Relaxed structures from a DFT study of interstitial B at the coincidence interface of Si-terminated CoSi2(111) with Si-terminated 3C-SiC(111)

They can include metastable forms and reference structures, such as a clean host or a free molecule. Learned potentials proposed many of the starting structures, and made any amorphous part.

A periodic cell (BCo32Si64), relaxed in r2SCAN:
97
Lattice="10.6311 0 0 0 10.6311 0 0 0 10.6311" pbc="T T T"
B 5.339 0.027 0.023
Co 10.606 0.021 0.018
Co 5.336 5.291 0.018
Co 10.61 5.295 0.018
Si 1.321 1.333 1.332
Si 3.986 1.32 1.317
Si 6.633 1.317 1.315
Si 9.299 1.34 1.338
Si 1.341 3.975 1.323
Si 3.976 3.99 1.332
Si 6.653 3.985 1.339
Si 9.283 3.964 1.324
Si 3.98 6.633 1.323
Si 6.649 6.636 1.33
Si 1.342 6.655 1.311
Si 9.287 6.658 1.323
Si 1.316 9.298 1.322
Si 3.982 9.297 1.317
Si 6.633 9.302 1.318
Si 9.307 9.293 1.33
Co 5.307 2.616 2.612
Co 5.297 8.008 2.617
Co 2.692 10.613 2.615
Co 7.93 10.623 2.613
Co 0.003 2.654 2.654
Co 2.658 5.333 2.653
Co 7.97 5.319 2.653
Co 0.016 7.974 2.651
Si 1.343 1.325 3.971
Si 3.978 1.332 3.988
Si 6.651 1.339 3.984
Si 9.28 1.324 3.96
Si 1.337 3.979 3.976
Si 3.989 3.973 3.969
Si 6.642 3.963 3.963
Si 9.286 3.973 3.972
Si 1.331 6.648 3.991
Si 3.99 6.655 3.981
Si 6.637 6.658 3.971
Si 9.296 6.652 3.975
Si 1.341 9.306 3.979
Si 3.977 9.296 4.002
Si 6.649 9.293 3.987
Si 9.287 9.306 3.973
Co 5.334 0.019 5.288
Co 10.61 0.021 5.292
Co 2.659 2.655 5.33
Co 7.97 2.654 5.316
Co 5.335 5.295 5.292
Co 10.605 5.29 5.287
Co 7.97 7.973 5.329
Co 2.659 7.978 5.388
Si 3.981 1.324 6.632
Si 6.65 1.332 6.632
Si 1.332 3.994 6.646
Si 9.296 3.978 6.647
Si 1.264 6.58 6.575
Si 4.058 6.593 6.588
Si 9.308 6.647 6.646
Si 6.637 9.297 6.631
Si 1.275 9.376 6.59
Si 4.048 9.361 6.573
Si 1.341 1.313 6.652
Si 9.286 1.325 6.658
Si 3.991 3.983 6.652
Si 6.637 3.973 6.655
Si 6.63 6.655 6.652
Si 9.298 9.307 6.651
Co 5.297 2.619 8.005
Co 0.017 2.655 7.972
Co 7.971 5.332 7.97
Co 2.66 5.39 7.973
Co 0.074 7.978 7.972
Co 2.65 7.966 7.964
Co 5.242 8.013 8.013
Co 2.699 10.558 8.013
Co 7.933 10.614 8.006
Si 1.316 1.324 9.295
Si 3.982 1.32 9.295
Si 6.632 1.319 9.302
Si 9.307 1.333 9.29
Si 1.341 3.984 9.302
Si 3.978 4.006 9.293
Si 6.65 3.99 9.288
Si 9.285 3.974 9.304
Si 6.639 6.632 9.295
Si 9.3 6.655 9.302
Si 6.636 9.297 9.294
Si 9.317 9.296 9.292
Si 1.274 6.593 9.372
Si 4.047 6.575 9.359
Si 1.26 9.362 9.36
Si 4.078 9.395 9.392
Co 2.691 2.62 10.611
Co 7.93 2.616 10.622
Co 2.699 8.013 10.555
Co 7.934 8.008 10.612

A periodic cell (BC52Co36Si124), relaxed in r2SCAN with the first 53 atoms held:
213
Lattice="11.2757 0 0 -5.6379 9.765 0 0 0 22.6216" pbc="T T T"
Co 0.56 2.131 0.224
Co 3.724 2.077 0.18
Co 7.621 2.184 0.18
Co 5.58 5.506 0.18
Co -4.067 8.218 0.224
Co 3.518 9.182 0.224
Co -1.726 5.23 0.847
Co 1.977 5.653 0.847
Co -0.24 8.648 0.847
Si 2.005 0.775 1.145
Si 9.608 1.346 1.145
Si 5.312 7.645 1.145
Si 5.624 1.184 1.162
Si 0.259 4.25 1.183
Si 3.857 4.306 1.162
Si 7.444 4.276 1.162
Si -2.081 7.419 1.183
Si 1.834 7.861 1.183
Si 0.004 0 19.827
Si 6.062 1.487 19.945
Si 0.769 2.977 19.949
Si 3.901 3.776 19.945
Si 6.963 4.503 19.945
Si -3.438 7.615 19.949
Si 2.681 8.939 19.949
Si 2.999 0.852 20.002
Si 9.044 2.169 20.002
Si -1.332 5.279 19.962
Si 1.738 5.97 19.962
Si 4.882 6.745 20.002
Si -0.395 8.283 19.962
C -0.994 3.494 20.524
C 2.13 4.197 20.493
C -3.062 5.826 20.493
C 3.115 7.154 20.524
C -2.11 8.883 20.524
C 0.944 9.508 20.493
C 9.593 0.386 20.564
C 1.181 1.268 20.564
C 4.352 2.074 20.629
C 7.309 2.729 20.629
C 5.264 4.963 20.629
C 0.004 6.51 20.604
C 6.151 8.112 20.564
Si 5.642 3.255 22.177
Si 0.004 0 22.281
Si 2.08 3.745 22.298
Si -3.429 6.095 22.298
Si 1.361 9.69 22.298
Si -1.45 3.329 22.35
Si 3.486 6.842 22.35
Si -2.024 9.36 22.35
Si 0.004 6.51 22.529
Si 0.193 2.26 2.631
Si 3.791 2.266 2.604
Si 7.608 2.294 2.599
Si 5.671 5.558 2.597
Si -3.818 8.674 2.623
Si 3.743 8.953 2.621
Si 1.962 5.624 3.007
Si -1.816 5.666 2.988
Si 0.117 8.962 2.969
Co 1.983 1.108 3.397
Co 9.527 1.343 3.395
Co 3.824 4.45 3.42
Co 0.064 4.49 3.415
Co 7.586 4.508 3.388
Co 5.562 7.74 3.389
Co -1.817 7.854 3.425
Co 5.73 1.377 3.466
Co 1.961 7.814 3.516
Si 0.054 0.159 4.228
Si 7.643 0.28 4.242
Si 1.961 3.353 4.235
Si -3.776 6.711 4.205
Si 3.881 0.251 4.299
Si -1.815 3.447 4.284
Si 5.718 3.506 4.293
Si 0.062 6.729 4.308
Si 3.814 6.668 4.307
Si 1.978 1.334 5.732
Si 9.512 1.367 5.732
Si 0.107 4.592 5.744
Si 7.623 4.602 5.721
Si 5.682 7.87 5.728
Si 5.722 1.419 5.774
Si 3.833 4.609 5.751
Si -1.796 7.887 5.756
Si 1.953 7.878 5.809
Co 0.11 0.296 6.538
Co 7.601 0.307 6.507
Co 1.972 3.529 6.536
Co -3.68 6.787 6.463
Co 3.87 0.303 6.556
Co -1.755 3.545 6.572
Co 5.735 3.623 6.589
Co 0.065 6.764 6.567
Co 3.817 6.789 6.585
Si 7.613 2.48 7.22
Si 3.867 2.48 7.295
Si -1.791 5.705 7.333
Si -3.65 8.984 7.277
Si 0.1 8.967 7.29
Si 3.849 8.994 7.254
Si 0.128 2.47 7.361
Si 1.958 5.719 7.364
Si 5.689 5.788 7.362
Si -3.682 6.804 8.61
Si 0.159 0.412 8.815
Si 3.877 0.385 8.805
Si 7.559 0.393 8.779
Si -1.688 3.6 8.839
Si 2.023 3.655 8.825
Si 0.064 6.821 8.823
Si 5.744 3.746 8.863
Si 3.813 6.933 8.851
Co 7.633 2.593 9.429
Co 3.812 9.159 9.49
Co 3.909 2.624 9.56
Co -3.615 8.931 9.599
Co 0.073 9.003 9.574
Co 0.279 2.55 9.819
Co -1.88 5.735 9.821
Co 1.934 5.837 9.813
Co 5.723 6.127 9.909
Si 5.792 1.459 10.142
Si 2.161 1.363 10.241
Si 9.503 1.571 10.17
Si 0.083 4.706 10.217
Si 3.882 4.77 10.233
Si -1.685 7.923 10.188
Si 2.002 8.066 10.186
Si 7.471 4.676 10.315
Si 5.637 8.333 10.372
B -3.606 7.054 10.592
Si 1.741 5.866 12.24
Si 0.748 2.842 12.28
Si 3.87 3.638 12.424
Si -1.342 5.184 12.368
Si 4.854 6.561 12.385
Si -0.478 8.186 12.395
Si 2.578 8.833 12.424
Si 2.925 0.668 12.455
Si 6.031 1.392 12.473
Si 9.079 2.084 12.455
Si 5.602 9.534 12.511
Si 6.971 4.364 12.553
Si -3.499 7.353 12.564
C -0.935 3.402 13.009
C 2.102 4.106 12.963
C -0.003 6.426 12.964
C 3.074 7.083 12.98
C 0.84 9.4 13.041
C 9.505 0.321 13.065
C 1.195 1.115 13.064
C 4.282 1.887 13.056
C 7.361 2.6 13.096
C 5.218 4.843 13.098
C -2.218 8.677 13.05
C -3.022 5.635 13.157
C 6.071 7.829 13.17
Si 1.249 1.167 14.945
Si -0.9 3.423 14.911
Si 2.128 4.162 14.879
Si -0.004 6.433 14.882
Si 3.042 7.141 14.895
Si -2.187 8.691 14.95
Si 0.845 9.417 14.943
Si 9.513 0.379 14.957
Si 4.3 1.92 14.953
Si 7.362 2.643 14.981
Si 5.201 4.904 14.977
Si -3.023 5.66 15.011
Si 6.065 7.895 15.013
C -0.482 1.674 15.539
C 2.56 2.432 15.544
C 0.407 4.684 15.514
C 3.452 5.41 15.543
C 1.303 7.667 15.521
C 4.746 0.174 15.566
C 7.784 0.891 15.576
C 5.623 3.157 15.575
C 8.666 3.903 15.594
C 6.512 6.154 15.609
C -1.725 6.944 15.555
C 4.322 8.396 15.56
C -3.916 9.193 15.559
Si -0.473 1.706 17.425
Si 2.565 2.481 17.442
Si 0.413 4.715 17.422
Si 3.468 5.464 17.448
Si -1.722 6.977 17.446
Si 1.303 7.696 17.428
Si 4.335 8.434 17.437
Si -3.898 9.238 17.436
Si 4.745 0.209 17.464
Si 7.788 0.913 17.464
Si 5.629 3.199 17.455
Si 8.675 3.931 17.478
Si 6.531 6.208 17.48
C 0.815 2.969 18.044
C 5.627 9.721 17.978
C 3.008 0.756 18.083
C 6.048 1.453 18.066
C 9.072 2.166 18.093
C 3.899 3.726 18.058
C 6.946 4.443 18.074
C -1.309 5.226 18.066
C 1.724 5.957 18.059
C 4.809 6.706 18.088
C -3.447 7.505 18.055
C -0.422 8.224 18.066
C 2.613 8.927 18.056

A periodic cell (BC52Co36Si124), relaxed in r2SCAN with the first 53 atoms held:
213
Lattice="11.2757 0 0 -5.6379 9.765 0 0 0 22.6216" pbc="T T T"
Co 0.56 2.131 0.224
Co 3.724 2.077 0.18
Co 7.621 2.184 0.18
Co 5.58 5.506 0.18
Co -4.067 8.218 0.224
Co 3.518 9.182 0.224
Co -1.726 5.23 0.847
Co 1.977 5.653 0.847
Co -0.24 8.648 0.847
Si 2.005 0.775 1.145
Si 9.608 1.346 1.145
Si 5.312 7.645 1.145
Si 5.624 1.184 1.162
Si 0.259 4.25 1.183
Si 3.857 4.306 1.162
Si 7.444 4.276 1.162
Si -2.081 7.419 1.183
Si 1.834 7.861 1.183
Si 0.004 0 19.827
Si 6.062 1.487 19.945
Si 0.769 2.977 19.949
Si 3.901 3.776 19.945
Si 6.963 4.503 19.945
Si -3.438 7.615 19.949
Si 2.681 8.939 19.949
Si 2.999 0.852 20.002
Si 9.044 2.169 20.002
Si -1.332 5.279 19.962
Si 1.738 5.97 19.962
Si 4.882 6.745 20.002
Si -0.395 8.283 19.962
C -0.994 3.494 20.524
C 2.13 4.197 20.493
C -3.062 5.826 20.493
C 3.115 7.154 20.524
C -2.11 8.883 20.524
C 0.944 9.508 20.493
C 9.593 0.386 20.564
C 1.181 1.268 20.564
C 4.352 2.074 20.629
C 7.309 2.729 20.629
C 5.264 4.963 20.629
C 0.004 6.51 20.604
C 6.151 8.112 20.564
Si 5.642 3.255 22.177
Si 0.004 0 22.281
Si 2.08 3.745 22.298
Si -3.429 6.095 22.298
Si 1.361 9.69 22.298
Si -1.45 3.329 22.35
Si 3.486 6.842 22.35
Si -2.024 9.36 22.35
Si 0.004 6.51 22.529
Si 3.816 2.147 2.604
Si 0.221 2.151 2.631
Si 7.614 2.181 2.607
Si 5.695 5.455 2.607
Si -3.787 8.577 2.633
Si 3.769 8.838 2.623
Si 2.014 5.37 2.993
Si -1.783 5.48 3.001
Si 0.161 8.72 2.985
Co 2.02 0.98 3.408
Co 5.748 1.141 3.435
Co 9.543 1.195 3.402
Co 3.904 4.275 3.446
Co 7.591 4.37 3.41
Co 5.596 7.617 3.401
Co -1.792 7.672 3.435
Co 0.097 4.322 3.475
Co 2.025 7.587 3.465
Si -3.735 6.554 4.242
Si 0.092 0.01 4.257
Si 3.891 0.045 4.324
Si 7.679 0.073 4.26
Si 2.013 3.173 4.256
Si -1.792 3.276 4.301
Si 5.776 3.267 4.265
Si 0.115 6.53 4.325
Si 3.874 6.461 4.299
Si 5.754 7.63 5.748
Si 2.029 1.081 5.753
Si 5.775 1.09 5.76
Si 9.568 1.111 5.752
Si 3.923 4.347 5.763
Si 7.68 4.345 5.755
Si 0.159 4.358 5.789
Si -1.76 7.61 5.764
Si 2.022 7.614 5.781
Co 7.66 0.008 6.55
Co 5.817 3.25 6.541
Co 2.041 3.287 6.545
Co -3.616 6.52 6.529
Co 0.175 0.026 6.577
Co -1.691 3.276 6.574
Co 0.132 6.542 6.594
Co 3.886 6.526 6.556
Co -1.734 9.747 6.612
Si 3.923 2.177 7.241
Si 5.773 5.434 7.245
Si 7.711 2.192 7.29
Si 3.935 8.707 7.325
Si 0.199 2.188 7.369
Si -1.73 5.43 7.36
Si 2.026 5.466 7.365
Si -3.622 8.66 7.382
Si 0.152 8.696 7.373
Si 7.721 0.03 8.791
Si -1.599 3.258 8.838
Si 5.87 3.255 8.801
Si 2.123 3.35 8.816
Si -3.598 6.443 8.809
Si 3.918 6.565 8.807
Si 0.244 0.042 8.867
Si 0.148 6.559 8.851
Si -1.75 9.704 8.876
Co 3.974 2.157 9.46
Co 5.781 5.41 9.477
Co 7.821 2.159 9.557
Co 3.973 8.796 9.646
Co 0.378 2.26 9.78
Co -1.662 5.375 9.8
Co 2.031 5.619 9.809
Co -3.671 8.521 9.823
Co 0.063 8.657 9.926
Si 2.193 0.999 10.245
Si 5.886 1.179 10.19
Si 9.743 1.196 10.246
Si 3.914 4.325 10.159
Si 7.631 4.328 10.186
Si 0.256 4.396 10.191
Si -1.801 7.503 10.202
Si 2.092 7.785 10.216
Si 5.66 7.49 10.259
B 0.956 9.395 11.489
Si -1.4 5.271 12.233
Si 1.724 5.932 12.243
Si 0.739 2.954 12.317
Si -3.527 7.632 12.317
Si 9.011 2.196 12.4
Si 3.859 3.784 12.447
Si 6.921 4.52 12.439
Si 4.82 6.771 12.436
Si -0.55 8.197 12.375
Si 2.934 0.798 12.462
Si 5.969 1.565 12.519
Si 2.671 8.949 12.457
Si 5.52 9.761 12.484
C -0.028 6.479 12.937
C -0.981 3.498 12.97
C 2.092 4.21 12.998
C -3.09 5.832 12.985
C 3.029 7.197 13.012
C -2.211 8.818 13.038
C 9.448 0.481 13.128
C 1.185 1.249 13.072
C 4.251 2.027 13.087
C 7.314 2.74 13.075
C 5.193 5.013 13.063
C 6.044 8.056 13.099
C 0.778 9.494 13.095
Si -0.933 3.509 14.879
Si 2.113 4.246 14.902
Si -3.063 5.788 14.895
Si -0.029 6.493 14.86
Si 3.012 7.23 14.918
Si -2.197 8.78 14.932
Si 9.48 0.483 14.993
Si 1.231 1.261 14.954
Si 4.282 2.015 14.977
Si 7.332 2.747 14.967
Si 5.187 5.015 14.952
Si 6.055 8.025 14.967
Si 0.822 9.49 14.978
C -0.505 1.764 15.543
C 8.634 4.016 15.536
C 0.383 4.752 15.508
C 3.438 5.494 15.544
C -1.748 7.021 15.515
C 1.272 7.736 15.522
C 4.733 0.256 15.571
C 7.747 0.984 15.58
C 2.544 2.513 15.561
C 5.602 3.257 15.567
C 6.494 6.269 15.559
C 4.304 8.487 15.55
C -3.922 9.284 15.552
Si -0.485 1.761 17.427
Si 8.658 3.998 17.446
Si 0.397 4.759 17.419
Si 3.462 5.514 17.45
Si -1.738 7.02 17.424
Si 1.286 7.739 17.432
Si 4.327 8.484 17.432
Si -3.906 9.288 17.432
Si 4.733 0.257 17.47
Si 7.769 0.97 17.469
Si 2.554 2.529 17.454
Si 5.619 3.258 17.452
Si 6.524 6.269 17.45
C 11.257 0.002 17.974
C 0.804 3.011 18.046
C -3.455 7.548 18.045
C 2.601 8.97 18.049
C 2.999 0.797 18.085
C 6.035 1.501 18.067
C 9.058 2.22 18.079
C 3.891 3.77 18.058
C 6.935 4.496 18.058
C -1.321 5.268 18.055
C 1.713 5.995 18.055
C 4.803 6.751 18.078
C -0.436 8.261 18.059

A slab (C52Co36Si124, net moment 1.4 μB), relaxed in r2SCAN with the first 53 atoms held:
212
Lattice="11.2757 0 0 -5.6379 9.765 0 0 0 33.52" pbc="T T F"
Si 0.004 0 13.895
Si 6.061 1.487 14.012
Si 0.769 2.977 14.017
Si 3.901 3.776 14.012
Si 6.963 4.503 14.012
Si -1.332 5.278 14.03
Si 1.738 5.97 14.03
Si -3.438 7.615 14.017
Si -0.395 8.283 14.03
Si 2.681 8.939 14.017
Si 2.999 0.852 14.07
Si 9.044 2.168 14.07
Si 4.882 6.745 14.07
C 9.593 0.386 14.632
C 1.181 1.268 14.632
C -0.994 3.494 14.591
C 2.13 4.197 14.561
C -3.062 5.826 14.561
C 3.115 7.154 14.591
C 6.151 8.112 14.632
C -2.11 8.883 14.591
C 0.944 9.508 14.561
C 4.352 2.074 14.696
C 7.309 2.729 14.696
C 5.264 4.963 14.696
C 0.004 6.51 14.671
Si 5.642 3.255 16.244
Si 0.004 0 16.348
Si -1.45 3.329 16.417
Si 2.08 3.745 16.365
Si -3.429 6.095 16.365
Si 3.485 6.842 16.417
Si -2.024 9.36 16.417
Si 1.361 9.69 16.365
Si 0.004 6.51 16.596
Co 0.56 2.131 16.913
Co 3.724 2.077 16.869
Co 7.621 2.183 16.869
Co 5.58 5.505 16.869
Co -4.067 8.218 16.913
Co 3.518 9.182 16.913
Co -1.726 5.23 17.536
Co 1.977 5.653 17.536
Co -0.24 8.648 17.536
Si 2.005 0.775 17.835
Si 9.608 1.346 17.835
Si 5.312 7.645 17.835
Si 5.624 1.184 17.851
Si 0.259 4.25 17.872
Si 3.857 4.306 17.851
Si 7.444 4.276 17.851
Si -2.081 7.419 17.872
Si 1.834 7.861 17.872
Si -3.12 6.045 5.28
Si 6.062 1.505 6.487
Si 9.088 2.288 6.472
Si 0.876 3.003 6.487
Si 3.912 3.775 6.497
Si 6.975 4.499 6.528
Si -1.336 5.234 6.513
Si 1.71 5.983 6.474
Si 2.623 9.009 6.459
Si 3.079 0.732 6.554
Si 4.787 6.785 6.794
Si -0.453 8.262 6.784
Si 5.635 9.75 6.822
C 9.534 0.532 7.04
C 3.016 7.236 7.035
C 0.901 9.5 7.041
C 1.311 1.244 7.072
C 4.342 2.044 7.093
C 7.354 2.73 7.089
C -0.845 3.488 7.068
C 2.172 4.255 7.093
C 5.215 5.028 7.085
C -0.008 6.495 7.077
C 5.954 8.054 7.12
C -2.05 8.865 7.109
C -3.009 5.65 7.196
Si -2.17 8.75 8.943
Si 9.537 0.492 9.008
Si 1.308 1.256 9.014
Si 4.341 2.006 9.001
Si 7.379 2.758 8.994
Si -0.874 3.505 8.98
Si 2.17 4.262 9
Si 5.223 5.015 9.025
Si -3.026 5.772 8.993
Si -0.01 6.497 9.009
Si 3.039 7.261 9.008
Si 6.114 8.003 8.976
Si 0.857 9.515 9.006
C 4.765 0.255 9.623
C 7.802 0.991 9.598
C -0.441 1.753 9.591
C 2.601 2.515 9.608
C 5.644 3.259 9.608
C 8.681 3.998 9.623
C 0.432 4.753 9.601
C 3.477 5.514 9.616
C 6.52 6.263 9.627
C -1.723 7.017 9.615
C 1.302 7.754 9.594
C 4.346 8.5 9.603
C -3.884 9.273 9.59
Si 4.758 0.259 11.521
Si 7.801 0.971 11.517
Si -0.454 1.752 11.49
Si 2.585 2.525 11.516
Si 5.645 3.258 11.508
Si 8.684 3.986 11.521
Si 0.422 4.759 11.507
Si 3.486 5.523 11.528
Si 6.539 6.27 11.52
Si -1.721 7.023 11.506
Si 1.307 7.751 11.51
Si 4.349 8.493 11.492
Si -3.883 9.281 11.485
C -5.632 9.764 12.036
C 3.02 0.794 12.14
C 6.061 1.502 12.119
C 9.085 2.211 12.141
C 0.83 3.006 12.107
C 3.913 3.772 12.117
C 6.955 4.495 12.121
C -1.302 5.266 12.127
C 1.733 6 12.124
C 4.819 6.758 12.145
C -3.441 7.547 12.112
C -0.419 8.266 12.127
C 2.622 8.977 12.111
Si 0.162 2.142 19.317
Si 3.758 2.138 19.304
Si 7.552 2.183 19.305
Si 5.616 5.446 19.305
Si -3.858 8.558 19.317
Si 3.708 8.832 19.317
Si 1.871 5.364 19.683
Si -1.926 5.468 19.683
Si 0.063 8.707 19.684
Co 1.944 0.963 20.084
Co 5.684 1.14 20.128
Co 9.477 1.2 20.084
Co -0.042 4.298 20.149
Co 3.784 4.28 20.125
Co 7.456 4.352 20.127
Co 5.504 7.606 20.084
Co 1.941 7.58 20.15
Co -1.891 7.658 20.151
Si 0.004 0.002 20.916
Si 7.594 0.064 20.938
Si 1.899 3.162 20.937
Si 7.43 6.545 20.938
Si 3.814 0.046 20.997
Si 5.641 3.258 20.972
Si 9.337 3.28 20.997
Si 3.772 6.446 20.995
Si 0.003 6.512 21.005
Si 1.895 1.059 22.444
Si 9.424 1.106 22.444
Si 5.617 7.602 22.445
Si 5.657 1.097 22.478
Si 0 4.331 22.485
Si 3.769 4.326 22.477
Si 7.51 4.346 22.479
Si -1.877 7.607 22.486
Si 1.898 7.595 22.486
Co 0.008 0 23.217
Co 7.545 0.005 23.213
Co 1.88 3.237 23.212
Co -3.765 6.527 23.213
Co 3.783 0.006 23.257
Co -1.885 3.267 23.257
Co 5.645 3.256 23.255
Co 0.007 6.511 23.251
Co 3.762 6.494 23.255
Si -0.001 2.171 24.031
Si 3.76 2.171 24.041
Si 7.528 2.167 24.041
Si 5.646 5.432 24.04
Si -3.747 8.689 24.033
Si 3.77 8.673 24.031
Si -1.88 5.441 24.054
Si 1.876 5.413 24.053
Si 0.023 8.68 24.054
Si 0.007 0.001 25.533
Si 7.529 0.001 25.531
Si 1.884 3.252 25.53
Si -3.753 6.515 25.531
Si 0.007 6.511 25.548
Si -1.873 3.262 25.554
Si 5.644 3.256 25.564
Si 3.76 6.508 25.553
Si -1.867 9.763 25.554
Co 0.009 2.169 26.316
Co 3.763 2.175 26.324
Co 7.522 2.167 26.325
Co -1.88 5.434 26.343
Co 1.884 5.415 26.342
Co 5.649 5.427 26.324
Co -3.754 8.681 26.318
Co 0.019 8.684 26.344
Co 3.767 8.684 26.317
Si 1.888 1.084 26.976
Si 5.643 1.086 26.991
Si 9.406 1.088 26.977
Si -0.002 4.339 26.997
Si 3.768 4.343 26.99
Si 7.525 4.339 26.991
Si -1.868 7.605 26.997
Si 1.894 7.588 26.997
Si 5.643 7.597 26.976

A slab (BC52Co36Si124, net moment 1 μB), relaxed in r2SCAN with the first 53 atoms held:
213
Lattice="11.2757 0 0 -5.6379 9.765 0 0 0 33.52" pbc="T T F"
Si 0.004 0 13.895
Si 6.061 1.487 14.012
Si 0.769 2.977 14.017
Si 3.901 3.776 14.012
Si 6.963 4.503 14.012
Si -1.332 5.278 14.03
Si 1.738 5.97 14.03
Si -3.438 7.615 14.017
Si -0.395 8.283 14.03
Si 2.681 8.939 14.017
Si 2.999 0.852 14.07
Si 9.044 2.168 14.07
Si 4.882 6.745 14.07
C 9.593 0.386 14.632
C 1.181 1.268 14.632
C -0.994 3.494 14.591
C 2.13 4.197 14.561
C -3.062 5.826 14.561
C 3.115 7.154 14.591
C 6.151 8.112 14.632
C -2.11 8.883 14.591
C 0.944 9.508 14.561
C 4.352 2.074 14.696
C 7.309 2.729 14.696
C 5.264 4.963 14.696
C 0.004 6.51 14.671
Si 5.642 3.255 16.244
Si 0.004 0 16.348
Si -1.45 3.329 16.417
Si 2.08 3.745 16.365
Si -3.429 6.095 16.365
Si 3.485 6.842 16.417
Si -2.024 9.36 16.417
Si 1.361 9.69 16.365
Si 0.004 6.51 16.596
Co 0.56 2.131 16.913
Co 3.724 2.077 16.869
Co 7.621 2.183 16.869
Co 5.58 5.505 16.869
Co -4.067 8.218 16.913
Co 3.518 9.182 16.913
Co -1.726 5.23 17.536
Co 1.977 5.653 17.536
Co -0.24 8.648 17.536
Si 2.005 0.775 17.835
Si 9.608 1.346 17.835
Si 5.312 7.645 17.835
Si 5.624 1.184 17.851
Si 0.259 4.25 17.872
Si 3.857 4.306 17.851
Si 7.444 4.276 17.851
Si -2.081 7.419 17.872
Si 1.834 7.861 17.872
Si 0 -0.001 6.504
Si 3.037 0.752 6.504
Si 6.074 1.502 6.512
Si 9.109 2.252 6.503
Si 0.878 3.01 6.504
Si 3.914 3.759 6.513
Si 6.946 4.509 6.514
Si -1.298 5.26 6.5
Si 1.74 6.007 6.501
Si 4.777 6.758 6.506
Si -3.462 7.508 6.505
Si -0.429 8.264 6.5
Si 2.599 9.009 6.505
C 9.538 0.496 7.092
C 1.301 1.254 7.091
C 4.338 2.002 7.103
C 7.377 2.755 7.103
C -0.861 3.506 7.087
C 2.179 4.26 7.102
C 5.214 5.01 7.108
C -3.026 5.757 7.105
C 0.006 6.51 7.09
C 3.041 7.257 7.092
C 6.081 8.011 7.093
C -2.161 8.764 7.091
C 0.868 9.514 7.103
Si 9.538 0.494 8.994
Si 1.3 1.259 8.994
Si 4.335 2.005 9.007
Si 7.377 2.75 9.007
Si -0.864 3.506 8.991
Si 2.174 4.265 9.006
Si 5.214 5.011 9.01
Si -3.023 5.756 9.007
Si 0.005 6.51 8.994
Si 3.04 7.258 8.995
Si 6.084 8.012 8.995
Si -2.161 8.765 8.994
Si 0.865 9.511 9.006
C 4.766 0.251 9.623
C 7.804 0.992 9.617
C -0.443 1.754 9.595
C 2.599 2.514 9.616
C 5.641 3.255 9.615
C 8.682 3.998 9.622
C 0.434 4.76 9.608
C 3.479 5.516 9.624
C 6.522 6.261 9.618
C -1.725 7.013 9.61
C 1.305 7.757 9.61
C 4.345 8.502 9.597
C -3.891 9.274 9.596
Si 4.756 0.255 11.525
Si 7.801 0.972 11.515
Si -0.453 1.754 11.487
Si 2.584 2.526 11.515
Si 5.642 3.255 11.508
Si 8.683 3.988 11.525
Si 0.425 4.761 11.507
Si 3.487 5.523 11.526
Si 6.54 6.268 11.516
Si -1.722 7.02 11.508
Si 1.308 7.75 11.508
Si 4.352 8.493 11.488
Si -3.887 9.284 11.487
C 0.004 0 12.04
C 3.019 0.794 12.146
C 6.059 1.499 12.123
C 9.085 2.214 12.146
C 0.829 3.007 12.113
C 3.913 3.772 12.123
C 6.954 4.494 12.123
C -1.302 5.266 12.13
C 1.734 6.001 12.131
C 4.822 6.758 12.146
C -3.442 7.547 12.114
C -0.421 8.263 12.131
C 2.625 8.977 12.113
Si 0.16 2.148 19.309
Si 3.748 2.144 19.302
Si 7.544 2.189 19.297
Si 5.614 5.454 19.303
Si -3.866 8.56 19.308
Si 3.702 8.832 19.325
Si 1.846 5.39 19.687
Si -1.941 5.48 19.682
Si 0.041 8.728 19.683
Co 1.931 0.965 20.094
Co 5.677 1.155 20.139
Co 9.473 1.212 20.068
Co 3.763 4.3 20.103
Co 7.455 4.353 20.134
Co 5.51 7.612 20.1
Co -0.062 4.308 20.156
Co 1.914 7.607 20.178
Co -1.905 7.666 20.16
Si -0.001 0.004 20.929
Si 7.58 0.079 20.944
Si 1.893 3.172 20.93
Si 3.804 0.056 21.002
Si 5.618 3.277 20.968
Si 9.329 3.286 21.009
Si -0.015 6.525 21.013
Si 3.761 6.466 20.989
Si 7.425 6.55 20.951
Si 9.415 1.126 22.343
Si 1.879 1.063 22.448
Si 3.753 4.342 22.442
Si 5.638 1.112 22.481
Si -0.005 4.336 22.476
Si 7.482 4.355 22.464
Si -1.898 7.636 22.474
Si 1.873 7.609 22.508
Si 5.614 7.616 22.459
Co 1.894 3.261 23.208
Co -3.76 6.526 23.244
Co 3.749 6.478 23.249
Co 3.768 0.021 23.267
Co 7.567 0.048 23.251
Co 11.228 0.042 23.262
Co 9.377 3.246 23.314
Co 5.602 3.289 23.251
Co -0.028 6.513 23.274
Si 0.077 2.224 23.988
Si 7.422 2.232 24.002
Si -1.895 5.442 23.99
Si 1.875 5.421 24.045
Si 3.758 8.588 23.994
Si -3.766 8.71 24.039
Si 3.753 2.185 24.058
Si 5.625 5.442 24.051
Si 0.013 8.705 24.052
Co 9.391 1.089 24.737
Si 1.879 3.266 25.54
Si -3.738 6.525 25.536
Si -0.031 6.52 25.55
Si 3.757 0.024 25.552
Si 5.629 3.271 25.567
Si -1.884 3.434 25.6
Si 3.754 6.51 25.562
Si -5.548 9.762 25.598
Si 1.784 9.762 25.595
Co -0.094 2.208 26.262
Co 3.754 2.195 26.345
Co 7.604 2.208 26.272
B -1.888 5.48 26.331
Co 1.829 5.452 26.346
Co 5.686 5.46 26.346
Co -3.721 8.642 26.349
Co 3.757 8.76 26.261
Co -0.039 8.644 26.365
Si 5.593 7.634 26.948
Si 1.846 1.119 26.975
Si 5.666 1.117 26.986
Si -0.007 4.355 26.989
Si 3.755 4.386 26.972
Si 7.522 4.362 26.992
Si -1.882 7.53 27.026
Si 1.921 7.63 26.953
Si 9.396 1.07 27.155
